Simulation summary

PBEsol ΔSCF on r2SCAN geometries run on TiN(001)/a-HfO₂/TiN(001) MIM structure, O atom (bonded to 3 Hf at 1.99 to 2.31 Å; 2.7 Å from the defect's centre; 4.0 Å into the amorphous HfO2 from the electrode's outer plane) at interstitial O (1.9 Å into the amorphous HfO2 from the electrode's outer plane) in a stack (remark: atoms' shifts narrowly missed their lab check; one small model of the interface; the stack has a lower, rebuilt form; includes a wider rearrangement of the stack; atoms move off their sites; the shift's zero is unsure by a few tenths of an eV) finished: core-level O 1s binding-energy shift (relative to the mean line 3 to 5.5 Å from the metal in the amorphous HfO2 without the defect) = -0.63 eV, initial-state part of the O 1s shift (relative to the mean line 3 to 5.5 Å from the metal in the amorphous HfO2 without the defect) = -0.67 eV, final-state (screening) part of the O 1s shift (relative to the mean line 3 to 5.5 Å from the metal in the amorphous HfO2 without the defect) = 0.04 eV
ωB97X-D3(BJ) run on intermediate of the gas-phase ligand exchange MnCp2 + AlH3 → MnHCp + AlH2Cp, sextet, with both the old and the new bonds finished: Mn-Al distance (additional bond between the two reactants) = 3.04 Å, Mn-Al Mayer bond order (additional bond between the two reactants) = 0.21, total Hirshfeld charge on the first reactant's atoms = 0.17 e, net spin population on the first reactant's atoms = 4.91
r2SCAN+rVV10 run on cubic Al₄Sb₃As (P-43m), substitutional I impurity at the Sb site, an ordered alloy finished: distance from the I atom to its nearest neighbour, Al (charge 0) = 2.80 Å, displacement of the I atom from the lattice site (charge 0) = 0.05 Å
PBEsol on rescaled r2SCAN geometries run on added oxygen atom in amorphous W₆₄B₂₀N₁₆, mean over cells, most stable site half filled in equilibrium with ideal triplet O2 gas (remark: not checked against measurements; a most stable site has a host atom moved to another place, and a lower one may have been missed; a learned potential made the glass) finished: log10 of the gas pressure in bar (25 °C) = -80.8, log10 of the gas pressure in bar (100 °C) = -62.6, log10 of the gas pressure in bar (400 °C) = -30.5
r²SCAN run on amorphous In-Ga-Zn oxide (In:Ga:Zn = 3:1:2), In atom (with a share of the trapped electrons; neighbours O at 2.08, 2.12, 2.19, 2.20 and 2.34 Å; nearest metal Ga at 3.07 Å; 2.19 Å from the defect) at an O vacancy with one H 4.4 Å away (charge -1; as H on metal; the missing O was bonded to 3 In; the metals nearest to the vacant site are In at 1.5 Å, In at 2.2 Å, Ga at 2.5 Å, In at 2.7 Å and In at 3.5 Å) (remark: not checked against measurements; a learned potential made the glass; it may ionize in a larger cell; metals trap two of the electrons, and in HSE06 such forms are almost never as stable as charge +1; includes a lasting rearrangement of the glass; without the cell's charged background, about 0.2 eV higher per unit of positive charge; with the core hole its sign may differ) finished: initial-state In 1s binding-energy shift (relative to its element's mean in the defect-free film) = 0.27 eV, initial-state In 1s binding-energy shift (relative to the same atom without the defect) = 0.30 eV
PBEsol (partly with r2SCAN force constants) + T-matrix and Boltzmann transport run on monoclinic HfO₂, substitutional B impurity at the Hf site, charge +3, B relaxed off the site, like an interstitial beside a vacancy, no free-carrier scattering, 1e20 defects/cm³, averaged over directions (remark: the same calculation in r2SCAN missed its lab check on dopants that give free carriers; the host's anharmonic force constants fit less well than usual) finished: lattice thermal conductivity at 300 K (with only the defect's mass change) = 12.2 W/(m K)
HSE run on hexagonal La2O3 (P-3m1), Co on La's site, charge 0, spin 2, about Cs symmetry, nucleus: O with 1 Co at 1.95 Å and 3 La at 2.48 to 2.53 Å, 1.95 Å from the atom with the most spin finished: principal ¹⁷O hyperfine value (smallest in size) = -4.90 MHz, principal ¹⁷O hyperfine value (middle in size) = -11.5 MHz, principal ¹⁷O hyperfine value (largest in size) = -17.1 MHz, core-polarization part of the isotropic ¹⁷O hyperfine coupling = 4.98 MHz
r2SCAN molecular dynamics run on amorphous SiO2 with 1.4 free OH per nm², one impact of a neutral 25 eV Cl atom, incident along the normal, on a line that passes 0.34 Å from O 0.6 Å below the top and 1.46 Å from Si 1.2 Å below the top, slab at 0 K, at the moment of the greatest force on the projectile (remark: the slab is thin for this impact; one trajectory, not a mean; a learned potential made the glass) finished: depth of the projectile (below the host's highest atom, negative above it) = -0.34 Å